Computed values

[DFT (PBEsol)] titanium-doped HfO2 in the polar Pca2_1 phase, Ti on 6.25% of cation sites, (001) film at +1% biaxial strain, one quasi-random Hf30Ti2O64 cell, uniform polarization reversal through the tetragonal structure (remark: not checked against measurements; the tetragonal structure is no minimum here, so the path may pass by others): energy of the switched state relative to the initial state, with the dopant sites unchanged = 2.0 meV per formula unit, Ps = ΔP/2 along the c axis = 50.1 μC cm⁻²
[DFT (PBEsol)] cation-codoped polar orthorhombic ZrO2 containing Zn (3.12% of cation sites) and W (3.12% of cation sites), stress-free, one quasi-random Zr30ZnWO64 cell, uniform polarization reversal with the polar and spacer layers swapping roles (remark: not checked against measurements): energy of the switched state relative to the initial state, with the dopant sites unchanged = -1.0 meV per formula unit, Ps = ΔP/2 along the c axis = 53.1 μC cm⁻²
[DFT-LDA] polar orthorhombic (Pca21) Hf0.5Zr0.5O2 with Sc on 6.25% of the cation sites and W on 3.12% of the cation sites, stress-free, one quasi-random Zr15Hf14Sc2WO64 cell, uniform polarization reversal with the polar and spacer layers swapping roles (remark: not checked against measurements): energy of the switched state relative to the initial state, with the dopant sites unchanged = 0.8 meV per formula unit, Ps = ΔP/2 along the c axis = 56.4 μC cm⁻²
[DFT (PBEsol)] cation-codoped polar orthorhombic HfO2 containing Y (12.5% of cation sites) and W (6.25% of cation sites), stress-free, one quasi-random Hf26Y4W2O64 cell, uniform polarization reversal with the polar and spacer layers swapping roles (remark: not checked against measurements): energy of the switched state relative to the initial state, with the dopant sites unchanged = 5.8 meV per formula unit, Ps = ΔP/2 along the c axis = 49.1 μC cm⁻²
[r2SCAN meta-GGA] cerium-doped Hf0.5Zr0.5O2 in the polar Pca2_1 phase, Ce on 12.5% of cation sites, (001) film at +2% biaxial strain, one quasi-random Hf14Zr14Ce4O64 cell, uniform polarization reversal through the tetragonal structure (remark: not checked against measurements): energy of the switched state relative to the initial state, with the dopant sites unchanged = 2.9 meV per formula unit, Ps = ΔP/2 along the c axis = 38.1 μC cm⁻²
[DFT-LDA] cation-codoped polar orthorhombic HfO2 containing La (6.25% of cation sites) and V (6.25% of cation sites), stress-free, one quasi-random Hf28La2V2O64 cell, uniform polarization reversal with the polar and spacer layers swapping roles (remark: not checked against measurements): energy of the switched state relative to the initial state, with the dopant sites unchanged = 2.7 meV per formula unit, Ps = ΔP/2 along the c axis = 51.8 μC cm⁻²